Calculated properties

isolated neutral P–Mo atom pair, lowest electronic state found, relative to the separated-atom limit / scalar-relativistic ωB97M-V (remark: not checked against measurements) / interatomic potential energy U(r) at r = 0.5 Å: 1187.0 eV / interatomic potential energy U(r) at r = 0.6 Å: 677.4 eV / interatomic potential energy U(r) at r = 0.7 Å: 417.6 eV / interatomic potential energy U(r) at r = 0.8 Å: 266.4 eV / interatomic potential energy U(r) at r = 0.9 Å: 170.1 eV / interatomic potential energy U(r) at r = 1 Å: 107.3 eV
HCN* on Hf/N-terminated HfN(100) / r2SCAN+rVV10//rev-vdW-DF2 (remark: the same calculation in rev-vdW-DF2 missed its lab check on binding energies; the program warned about an electronic state) / harmonic free energy of adsorption at 10 Pa and 200 °C: -1.00 eV / harmonic free energy of adsorption at 10 Pa and 300 °C: -0.75 eV / harmonic free energy of adsorption at 10 Pa and 400 °C: -0.50 eV
gas-phase dissociative ionization e⁻ + AlMe2(hfac) → AlMe(hfac)⁺ + CH3 + 2 e⁻, hfac: hexafluoroacetylacetonato / ωB97M-V//ωB97X-D3(BJ) (remark: not checked against measurements) / thermodynamic threshold (T = 0 K): 9.55 eV
bare Co(0001) substrate, ordered monolayer of the carboxylic acid C12H24O2 (R-COOH → RCOO* + ½ H2, R = undecyl), 5.44 molecules/nm², 2 per cell / r2SCAN+rVV10 on rev-vdW-DF2 geometries (remark: not checked against measurements; uncertain by about 0.2 μB) / change in the ferromagnetic slab's spin magnetic moment on monolayer formation: 0.2 μB per molecule
(11-20) 180° domain wall in wurtzite MgTe, (11-20) armchair IDB, εxx = εyy = +3% with z ∥ c / r2SCAN+rVV10 / mean bond distance around Mg atoms in the domain interior: 2.824 Å / avg. Mg bond length, DW region: 2.827 Å / average Mg bond length in the activated state for wall propagation: 2.818 Å
amorphous SiOCN with 11 at.% H (Si40O40N18C10H14 model), one He atom, static geometry at the minimum-energy site of one simulation cell, centre 2.85 Å from the closest atom of the guest-free glass, closest contact He···H = 2.84 Å / r2SCAN+rVV10 (remark: the glass is a bond-switching model) / Bader charge on He: -0.01 e / maximum host-atom displacement: 0.01 Å / energy cost of deforming the glass: 0.00 eV
otherwise H-covered Ge(110), reaction PH3(g) → PH2* + H* (dissociative adsorption) at two bonded surface atoms (bare Ge and bare Ge), 1.36 nm² cell / HSE06-D3(BJ)//r2SCAN+rVV10 (remark: not checked against measurements) / adsorption energy prior to reaction, negative for binding: -1.02 eV / reaction energy relative to the separated reactants: -1.76 eV
amorphous SiO2 with 4.1 F per nm², etch step (*O)2SiF2 + HF(g) → (*O)SiF3 + *OH (HF breaking the Si-O back bond), at the Si that starts bonded to F at 1.56, F at 1.58, O at 1.60 and O at 1.61 Å, whose 1.61 Å bond breaks, 1.45 nm² cell / HSE06-D3(BJ)//r2SCAN+rVV10 with a ωB97M-V cluster correction (remark: not checked against measurements; one patch of a glass that a learned potential made; one site of one small amorphous model; the surface is metastable, as it has a lower form) / pre-reaction adsorption energy (negative = favorable): -0.23 eV / reaction energy from separated reactants to product: -0.34 eV
Y,Ge-codoped t-Hf0.5Zr0.5O2 (P42/nmc) with 12.5% Y and 6.25% Ge on the cation sublattice and 3.12% of O sites vacant for charge compensation, fully relaxed, single Hf13Zr13Y4Ge2O62 SQS / r2SCAN+rVV10 / effective coordination number (ECN) of Y: 7.3 / d_mean(Y), bond length: 2.307 Å / effective coordination number (ECN) of Hf: 6.8 / d_mean(Hf), bond length: 2.141 Å / effective coordination number (ECN) of Zr: 6.5 / d_mean(Zr), bond length: 2.145 Å
β-Si3N4(0001) (6.0 NH2/nm², 6.0 NH/nm²), C atom (in C7H14HfN3; bonded to 3 H and N; one of 2 alike) of the adsorbed product of the step N-Hf(C5H5)(NMe2)2* + N2H4 → N-Hf(C5H5)(NMe2)(NHNH2)* + HNMe2 (earlier: HfCp(NMe2)3 binds at N-H and loses NMe2 as HNMe2), at a coverage of 0.67/nm² / r2SCAN ΔSCF on r2SCAN+rVV10 geometries (remark: not checked against measurements; the product may have lower forms) / ΔBE(C 1s) vs. C bonded to 3 H and 1 N in HfCp(NMe2)3(g): -1.13 eV / initial-state C 1s CLS (ref.: C bonded to 3 H and N in gas-phase HfCp(NMe2)3): -0.43 eV / final-state contribution to the C 1s core-level shift relative to C bonded to 3 H and N in gas-phase HfCp(NMe2)3: -0.70 eV
an isolated pair of neutral Nb and Ag atoms, lowest electronic state found, relative to the separate atoms / scalar-relativistic Hartree-Fock (remark: not checked against measurements) / interatomic potential energy U(r) at r = 2.2 Å: 1.931 eV / interatomic potential energy U(r) at r = 2.4 Å: 0.676 eV
free-standing Hf0.5Zr0.5O2 slab (parent phase: monoclinic P21/c, orientation: (111), cation layers: 2), alternating Hf/Zr layers, coverage of 4 H2O per 49 Å² surface cell on each side / r2SCAN+rVV10 (remark: not checked against measurements; sensitive to the arrangement of H) / average bond length of 2-fold cation-coordinated OH at the termination with the higher vacuum level: 2.15 Å / average Bader charge of OH bonded to 2 cations on the surface with the higher vacuum level: -0.70 e / ⟨d(H2O–cation)⟩ for H2O bound to 1 cation (higher-vacuum-level surface): 2.42 Å / average partial charge (Bader) on H2O attached to 1 cation on the face where the vacuum level is higher: 0.01 e